Simulation summary

hydrogen-terminated Si$_{0.5}$Ge$_{0.5}$ (100)-(2×1) with singly capped dimer atoms, modified by adding 2.4 × 10¹⁴ cm⁻² of HCl, recoil ejection of GeH2 from the surface, surface-normal impulse toward the vacuum on all of GeH$_2$, linked to the slab by 2 Ge–Ge bonds, its Ge located 3.11 Å below the uppermost atom, 1.22 nm² cell at 0 K | PBEsol on r2SCAN geometries (remark: not checked against measurements) | frozen-atom removal energy (to take neutral GeH2 far away with every atom frozen): 4.23 eV
β-Si3N4(0001) with 6.0 Cl and 6.0 NH per nm², recoil ejection of NH from the surface, entire NH fragment knocked perpendicularly away from the surface, initially held by 2 N–Si bonds with its N atom 1.88 Å lower than the highest atom, lateral cell area 1.50 nm², 0 K | r2SCAN+rVV10 on r2SCAN geometries (remark: not checked against measurements) | frozen-atom removal energy (to take neutral NH far away with every atom frozen): 7.53 eV
H-capped Si(111) (one H per first-layer Si) functionalized with 2.6 F per nm² by displacement of H, recoil ejection of F from the surface, momentum imparted along the outward normal to the topmost atom, F, held to the surface by 1 F-Si bond, 1.15 nm² surface cell at 0 K | RPBE on r2SCAN geometries (remark: the same calculation in r2SCAN missed its lab check on differences between elements' cohesive energies) | frozen-atom removal energy (to take neutral F far away with every atom frozen): 5.58 eV
bare α-quartz SiO2(0001), closed by siloxane bridges, recoil ejection of O from the surface, kick 50° from the outward normal at a random open azimuth to the O atom, which has 2 O-Si bonds to the surface and is outermost, 1.44 nm² cell at 0 K | RPBE on r2SCAN geometries (remark: not checked against measurements) | frozen-atom removal energy (to take neutral O far away with every atom frozen): 8.29 eV